DFT results

Within r2SCAN+rVV10, the reaction N-H* + HfCl4 → N-HfCl3* + HCl at a full inhibitor layer of butyltrihydroxysilane (bound by Si(nBu)(OH)3 + NH2* → SiC4H11O3* + NH3; 3.4 per nm²), less one molecule per cell, on NH₂/NH-terminated amorphous Si₃N₄ (4.3 NH₂/nm², 4.3 NH/nm²) (1.16 nm² surface unit cell) (remark: an unconfirmed saddle; one patch of a glass that a learned potential made; the reference layer relaxed to a lower form; the slab has a lower form) is found to have a reacting Hf-N distance at the transition state of 2.25 Å, a reacting N-H distance at the transition state (shorter of two) of 2.10 Å, a reacting N-H distance at the transition state (longer of two) of 3.98 Å, a reacting Hf-Cl distance at the transition state of 4.60 Å and a reacting H-Cl distance at the transition state of 1.31 Å.
Within r2SCAN+rVV10, the reaction Hf(NMe2)4 → Hf(NMe2)3* + NMe2* (Hf(NMe2)4 = tetrakis(dimethylamido)hafnium) at a full inhibitor layer of butanethiol (bound by BuSH → C4H9* + S* + ½ H2; 2.7 per nm²), less one molecule per cell, on clean W(110) (1.48 nm² surface unit cell) is found to have a reacting Hf-N distance at the transition state of 2.91 Å and a reacting N-W distance at the transition state of 2.09 Å.
The reaction HfCp(NMe2)3 → Hf(C5H5)(NMe2)2* + NMe2* (HfCp(NMe2)3 = (cyclopentadienyl)tris(dimethylamido)hafnium) at a full inhibitor layer of thiophene (bound by thiophene → C4H4S*; 2.5 per nm²) on clean Ru(0001) (1.57 nm² surface unit cell) was studied in r2SCAN+rVV10, where its reacting Hf-N distance at the transition state equals 3.35 Å and its reacting N-Ru distance at the transition state equals 2.18 Å.